{"compound": "OH-terminated amorphous SiO₂ (4.1 OH nm⁻²)", "system": "reaction O-H* + Ru(EtCp)2 → O-Ru(EtCp)* + EtCpH (Ru(EtCp)2 = bis(ethylcyclopentadienyl)ruthenium) at a full inhibitor layer of butyl(dimethylamino)dimethylsilane (bound by SiMe2(nBu)(NMe2) + H* → SiC6H15* + C2H7N; 2.1 per nm²), surface cell area 1.45 nm²", "method": "HSE06-D3(BJ)//r²SCAN+rVV10", "remark": "not checked against measurements; an unconfirmed saddle; one patch of a glass that a learned potential made; the slab has a lower form", "transition-state level, with the zero of energy at the separated reactants [eV]": 2.15, "transition-state energy relative to the adsorbed state [eV]": 2.93}
{"compound": "a-Si₃N₄ with 4.3 NH₂/nm² and 4.3 NH/nm²", "system": "reaction [C7H5O2]* + MoO2Cl2 → Cl* + [C7H5O2]MoO2Cl at a full inhibitor layer of benzoic acid (bound by PhCOOH + NH2* → C7H5O2* + NH3; 4.3 per nm²), surface cell area 1.16 nm²", "method": "rev-vdW-DF2//r²SCAN+rVV10", "remark": "not checked against measurements; a higher saddle may lie on the way; its edge-sharing tetrahedra may be unusually reactive; one patch of a glass that a learned potential made; the slab has a lower form", "transition-state level, with the zero of energy at the separated reactants [eV]": 2.32, "transition-state energy relative to the adsorbed state [eV]": 2.65}
{"compound": "O-terminated TiN(111) with 1 ML O on the sites of the next N layer and H on 1/3 of the O atoms", "system": "reaction O-H* + Ru(tmm)(CO)3 → O-Ru(CO)3(tmm·H)* (Ru(tmm)(CO)3 = tricarbonyl(trimethylenemethane)ruthenium) at a full inhibitor layer of trimethoxy(propyl)silane (bound by Si(nPr)(OMe)3 + H* → SiC5H13O2* + CH4O; 1.8 per nm²), surface cell area 1.62 nm²", "method": "r²SCAN+rVV10", "remark": "not checked against measurements; from a constrained structure, not a true saddle", "transition-state level, with the zero of energy at the separated reactants [eV]": 1.08, "transition-state energy relative to the adsorbed state [eV]": 1.72, "shift of the transition-state energy by the inhibitor, inhibited less uninhibited surface, each at its best site [eV]": 0.23}
{"compound": "bare (110) face of tungsten", "system": "reaction HfCp2Cl2 → C10H9Cl2Hf* + H* (by C-H scission; HfCp2Cl2 = dichlorobis(cyclopentadienyl)hafnium) at a full inhibitor layer of bis(dimethylamino)dimethylsilane (bound by SiMe2(NMe2)2 → SiC4H12N* + C2H6N*; 1.3 per nm²), surface cell area 1.48 nm²", "method": "rev-vdW-DF2//r²SCAN+rVV10", "remark": "not checked against measurements; the inhibitors move aside, over an unknown barrier", "transition-state level, with the zero of energy at the separated reactants [eV]": 1.17, "transition-state energy relative to the adsorbed state [eV]": 1.50, "shift of the transition-state energy by the inhibitor, inhibited less uninhibited surface, each at its best site [eV]": 3.04, "reaction energy from the separated reactants to the adsorbed products [eV]": 0.19}
{"compound": "amorphous Al2O3 with 7.2 OH per nm²", "system": "reaction O-H* + Mo(PhEt)2 → O-Mo(PhEt)(PhEt·H)* (Mo(PhEt)2 = bis(ethylbenzene)molybdenum) at a full inhibitor layer of acetylacetone (enol) (bound by Hacac + OH* → C5H7O2* + H2O; 3.6 per nm²), less one molecule per cell,, 1.11 nm² cell", "method": "HSE06-D3(BJ)//r²SCAN+rVV10", "remark": "not checked against measurements; a lower path may exist; an unconfirmed saddle; one patch of a glass that a learned potential made; the slab has a lower form", "transition-state level, with the zero of energy at the separated reactants [eV]": 2.62, "shift of the transition-state energy by the inhibitor, inhibited less uninhibited surface, each at its best site [eV]": 2.26}
{"compound": "bare (0001) face of ruthenium", "system": "reaction Hf(NMe2)4 → C8H23HfN4* + H* (by C-H scission; Hf(NMe2)4 = tetrakis(dimethylamido)hafnium) at a full inhibitor layer of acetylacetone (enol) (bound by Hacac → C5H7O2* + ½ H2; 2.5 per nm²), surface cell area 1.57 nm²", "method": "r²SCAN+rVV10", "remark": "not checked against measurements; the inhibitors move aside, over an unknown barrier", "transition-state level, with the zero of energy at the separated reactants [eV]": 0.07, "transition-state energy relative to the adsorbed state [eV]": 1.05, "shift of the transition-state energy by the inhibitor, inhibited less uninhibited surface, each at its best site [eV]": 3.64, "reaction energy from the separated reactants to the adsorbed products [eV]": -0.69}
{"compound": "bare (110) face of molybdenum", "system": "reaction Ru(EtCp)(NC4H4) → Ru(EtCp)* + NC4H4* (Ru(EtCp)(NC4H4) = (ethylcyclopentadienyl)(pyrrolyl)ruthenium), surface cell area 1.12 nm²", "method": "r²SCAN+rVV10", "remark": "this method missed its lab check on barriers; a higher saddle may lie on the way", "transition-state level, with the zero of energy at the separated reactants [eV]": -4.23}
{"compound": "OH-terminated amorphous HfO₂ (6.7 OH nm⁻²)", "system": "reaction O-[C4H12NSi]* + Hf(OtBu)4 → O-Hf(OtBu)3* + [C4H12NSi]OtBu (Hf(OtBu)4 = tetrakis(tert-butoxo)hafnium) at a full inhibitor layer of bis(dimethylamino)dimethylsilane (bound by SiMe2(NMe2)2 + H* → SiC4H12N* + C2H7N; 1.7 per nm²), surface cell area 1.19 nm²", "method": "HSE06-D3(BJ)//r²SCAN+rVV10", "remark": "not checked against measurements; from a constrained structure, not a true saddle; one patch of a glass that a learned potential made", "transition-state level, with the zero of energy at the separated reactants [eV]": 1.39}
{"compound": "bare (111) face of copper", "system": "reaction [C4H9S]* + Ru(tmm)(CO)3 → [C4H9S]Ru(tmm)(CO)2* + CO (Ru(tmm)(CO)3 = tricarbonyl(trimethylenemethane)ruthenium) at a full inhibitor layer of diethyl sulfide (bound by Et2S → C4H9S* + ½ H2; 2.7 per nm²), surface cell area 1.48 nm²", "method": "rev-vdW-DF2//r²SCAN+rVV10", "remark": "not checked against measurements; an unconfirmed saddle", "transition-state level, with the zero of energy at the separated reactants [eV]": 1.36, "transition-state energy relative to the adsorbed state [eV]": 1.68}
{"compound": "Ta₂O₅ in the amorphous state", "system": "reaction Ta-O + HF → Ta-F + H-O of one molecule with one Ta-O bond, one bond chosen as representative, 1.84 Å long, coordination 6 O at the attacked Ta and 2 Ta at the leaving O, angle at that O 145°", "method": "rev-vdW-DF2 on r²SCAN+rVV10 geometries", "remark": "barely checked against measurements; a learned potential made the glass; other bonds change too; probably about 0.2 eV too low, to judge by coupled cluster on molecules; the search is unsure in glasses with a metal; the attacked bond doesn't fully break; a higher saddle may lie on the way", "transition-state energy relative to the gas-phase molecule and pristine glass [eV]": 1.42, "activation energy E_a from the lowest-energy pre-reaction state at the bond [eV]": 1.42}